a-LaYZrSrON (12.9 at.% La, 12 at.% Y, 9.9 at.% Zr, 8.2 at.% Sr, 40.5 at.% O and 16.5 at.% N) / r2SCAN+rVV10 (remark: a learned potential made the glass) / density: 5.327 g/cm³ / Young's modulus: 79.5 GPa / mean coordination of the cations: 5.65 / mean bond length: 2.367 Å / formation energy: -2.94 eV/atom
amorphous Si18Se82 / a learned potential / density: 3.554 g/cm³ / number density: 30.66 atoms/nm³ / mean coordination: 2.363
amorphous Al83Hf17 oxynitride with 43% N / r2SCAN+rVV10 (remark: a learned potential made the glass) / density: 4.569 g/cm³ / Young's modulus: 183 GPa / mean coordination of the cations: 4.44 / mean bond length: 1.902 Å / formation energy: -2.43 eV/atom
amorphous gallium magnesium aluminum zinc oxide (Mg/(Ga+Mg+Al+Zn) = 0.3, Al/(Ga+Mg+Al+Zn) = 0.2, Zn/(Ga+Mg+Al+Zn) = 0.2) / r2SCAN+rVV10 (remark: a learned potential made the glass) / density: 4.077 g/cm³ / Young's modulus: 103 GPa / mean coordination of the cations: 4.33 / mean bond length: 1.917 Å / formation energy: -2.42 eV/atom
amorphous La49Si23Zr16Sc12 oxide / r2SCAN+rVV10 (remark: a learned potential made the glass) / density: 5.187 g/cm³ / Young's modulus: 94.4 GPa / mean coordination of the cations: 6.17 / mean bond length: 2.269 Å / formation energy: -3.60 eV/atom
a-Co–P (77 at.% Co and 23 at.% P) / r2SCAN (remark: a learned potential made the glass) / density: 8.002 g/cm³ / mean coordination: 11.8 / mean bond length: 2.465 Å / formation energy: -0.133 eV/atom
amorphous Ge33Sb20Se41S6 / r2SCAN+rVV10 (remark: a learned potential made the glass) / density: 4.911 g/cm³ / Young's modulus: 28.2 GPa / mean coordination: 2.91 / mean bond length: 2.536 Å / formation energy: -0.110 eV/atom
amorphous zinc tin gallium oxide (Sn/(Zn+Sn+Ga) = 0.31, Ga/(Zn+Sn+Ga) = 0.05) / r2SCAN+rVV10 (remark: a learned potential made the glass) / density: 6.112 g/cm³ / Young's modulus: 113 GPa / mean coordination of the cations: 4.83 / mean bond length: 2.017 Å / formation energy: -1.67 eV/atom
a-Fe–Co–B (51 at.% Fe, 31 at.% Co and 18 at.% B) / r2SCAN (remark: a learned potential made the glass) / density: 7.732 g/cm³ / mean coordination: 12.2 / mean bond length: 2.460 Å / formation energy: 0.0215 eV/atom
amorphous Al50Ta36Si14 oxide / r2SCAN+rVV10 (remark: a learned potential made the glass) / density: 5.095 g/cm³ / Young's modulus: 107 GPa / mean coordination of the cations: 4.82 / mean bond length: 1.849 Å / formation energy: -3.08 eV/atom
a-Fe–Co–Nb–Cu (69 at.% Fe, 12 at.% Co, 10 at.% Nb and 9 at.% Cu) / r2SCAN (remark: a learned potential made the glass) / density: 8.049 g/cm³ / mean coordination: 12.6 / mean bond length: 2.624 Å / formation energy: 0.142 eV/atom
a-Fe–Si–P (63 at.% Fe, 19 at.% Si and 18 at.% P) / r2SCAN (remark: a learned potential made the glass) / density: 6.537 g/cm³ / mean coordination: 11.5 / mean bond length: 2.523 Å / formation energy: -0.134 eV/atom
amorphous Sb25Te75 / r2SCAN+rVV10 (remark: a learned potential made the glass) / density: 5.909 g/cm³ / Young's modulus: 20.9 GPa / mean coordination: 2.57 / mean bond length: 2.900 Å / formation energy: 0.0411 eV/atom
amorphous germanium titanium niobium oxide (Ti/(Ge+Ti+Nb) = 0.37, Nb/(Ge+Ti+Nb) = 0.23) / r2SCAN+rVV10 (remark: a learned potential made the glass) / density: 3.985 g/cm³ / Young's modulus: 69.1 GPa / mean coordination of the cations: 4.84 / mean bond length: 1.856 Å / formation energy: -2.55 eV/atom
amorphous tin zinc magnesium oxide (Zn/(Sn+Zn+Mg) = 0.35, Mg/(Sn+Zn+Mg) = 0.22) / r2SCAN+rVV10 (remark: a learned potential made the glass) / density: 5.772 g/cm³ / Young's modulus: 124 GPa / mean coordination of the cations: 5.16 / mean bond length: 2.042 Å / formation energy: -1.93 eV/atom
amorphous aluminum strontium zirconium oxide (Sr/(Al+Sr+Zr) = 0.15, Zr/(Al+Sr+Zr) = 0.11) / r2SCAN+rVV10 (remark: a learned potential made the glass) / density: 3.584 g/cm³ / Young's modulus: 115 GPa / mean coordination of the cations: 4.97 / mean bond length: 2.011 Å / formation energy: -3.29 eV/atom
a-YZrON (26.6 at.% Y, 13.7 at.% Zr, 44.8 at.% O and 14.9 at.% N) / r2SCAN+rVV10 (remark: a learned potential made the glass) / density: 5.161 g/cm³ / Young's modulus: 113 GPa / mean coordination of the cations: 5.81 / mean bond length: 2.248 Å / formation energy: -3.21 eV/atom
a-Sb–Te–Se (23 at.% Sb, 67 at.% Te and 10 at.% Se) / r2SCAN+rVV10 (remark: a learned potential made the glass) / density: 5.790 g/cm³ / Young's modulus: 21.4 GPa / mean coordination: 2.45 / mean bond length: 2.845 Å / formation energy: 0.0224 eV/atom
a-AlSiZrYON (13.2 at.% Al, 10.6 at.% Si, 7.2 at.% Zr, 6.8 at.% Y, 56.1 at.% O and 6.2 at.% N) / r2SCAN+rVV10 (remark: a learned potential made the glass) / density: 3.879 g/cm³ / Young's modulus: 110 GPa / mean coordination of the cations: 5.04 / mean bond length: 1.973 Å / formation energy: -3.13 eV/atom
a-As–Se–S (31 at.% As, 28 at.% Se and 41 at.% S) / r2SCAN+rVV10 (remark: a learned potential made the glass) / density: 3.499 g/cm³ / Young's modulus: 15.0 GPa / mean coordination: 2.30 / mean bond length: 2.310 Å / formation energy: -0.0102 eV/atom
amorphous aluminum tantalum titanium oxide (Ta/(Al+Ta+Ti) = 0.36, Ti/(Al+Ta+Ti) = 0.25) / r2SCAN+rVV10 (remark: a learned potential made the glass) / density: 5.435 g/cm³ / Young's modulus: 112 GPa / mean coordination of the cations: 5.14 / mean bond length: 1.900 Å / formation energy: -3.14 eV/atom
amorphous Hf71Ba17Al12 oxide / r2SCAN+rVV10 (remark: a learned potential made the glass) / density: 7.752 g/cm³ / Young's modulus: 105 GPa / mean coordination of the cations: 6.18 / mean bond length: 2.233 Å / formation energy: -3.61 eV/atom
a-Fe–Si–B (66 at.% Fe, 20 at.% Si and 14 at.% B) / r2SCAN (remark: a learned potential made the glass) / density: 6.698 g/cm³ / mean coordination: 11.9 / mean bond length: 2.482 Å / formation energy: -0.0590 eV/atom
amorphous tantalum silicon hafnium oxide (Si/(Ta+Si+Hf) = 0.35, Hf/(Ta+Si+Hf) = 0.14) / r2SCAN+rVV10 (remark: a learned potential made the glass) / density: 5.736 g/cm³ / Young's modulus: 79.9 GPa / mean coordination of the cations: 5.01 / mean bond length: 1.868 Å / formation energy: -3.07 eV/atom
a-GaTe (atomic ratio Ga:Te = 20:80) / r2SCAN+rVV10 (remark: a learned potential made the glass) / density: 5.526 g/cm³ / Young's modulus: 22.3 GPa / mean coordination: 2.76 / mean bond length: 2.735 Å / formation energy: -0.0898 eV/atom
amorphous silicon aluminum oxide (Al/(Si+Al) = 0.2) / a learned potential / density: 2.248 g/cm³ / number density: 67.38 atoms/nm³ / mean coordination of the cations: 4.016
a-Sn-Hf-O (cation ratio Sn:Hf = 78:22) / r2SCAN+rVV10 (remark: a learned potential made the glass) / density: 7.187 g/cm³ / Young's modulus: 139 GPa / mean coordination of the cations: 6.01 / mean bond length: 2.081 Å / formation energy: -2.17 eV/atom
a-Fe–Mo–B (77 at.% Fe, 10 at.% Mo and 13 at.% B) / r2SCAN (remark: a learned potential made the glass) / density: 7.796 g/cm³ / mean coordination: 12.5 / mean bond length: 2.547 Å / formation energy: 0.117 eV/atom
amorphous Sn57Zn35In8 oxide / r2SCAN+rVV10 (remark: a learned potential made the glass) / density: 6.355 g/cm³ / Young's modulus: 116 GPa / mean coordination of the cations: 5.31 / mean bond length: 2.054 Å / formation energy: -1.71 eV/atom
a-Co–Si–B (57 at.% Co, 14 at.% Si and 29 at.% B) / r2SCAN (remark: a learned potential made the glass) / density: 7.315 g/cm³ / mean coordination: 11.4 / mean bond length: 2.337 Å / formation energy: -0.105 eV/atom
a-HfLaON (22.5 at.% Hf, 15.6 at.% La, 48.9 at.% O and 13 at.% N) / r2SCAN+rVV10 (remark: a learned potential made the glass) / density: 8.084 g/cm³ / Young's modulus: 110 GPa / mean coordination of the cations: 6.24 / mean bond length: 2.285 Å / formation energy: -3.29 eV/atom
amorphous zinc aluminum oxide (Al/(Zn+Al) = 0.4) / r2SCAN+rVV10 (remark: a learned potential made the glass) / density: 4.447 g/cm³ / Young's modulus: 109 GPa / mean coordination of the cations: 4.26 / mean bond length: 1.905 Å / formation energy: -2.31 eV/atom